* Sr2Au7Bi intermetallic in P-4m2: r2SCAN shortest Au–Au distance 2.64 angstrom, minimum gold–bismuth bond distance d_min 2.93 angstrom, minimum strontium–gold bond distance d_min 3.28 angstrom
* NbCoRhGa in F-43m: r2SCAN B/G ratio 2.79, longitudinal acoustic velocity 5.70 km s⁻¹, transverse sound velocity 2.81 km s⁻¹, mean sound speed 3.15 km s⁻¹, Debye temperature (ΘD) 388 K, κ_min 1.1 W/mK
* scandium magnesium sulfide (Sc2MgS) in R3m: r2SCAN minimum scandium–sulfur bond distance d_min 2.52 angstrom, minimum scandium–magnesium bond distance d_min 3.26 angstrom
* lanthanum scandium silicide (La2ScSi2) in P4/mbm: r2SCAN interband part of Im ε(ω) at a photon energy of 3 eV 14, interband part of Im ε(ω) at a photon energy of 5 eV 8.9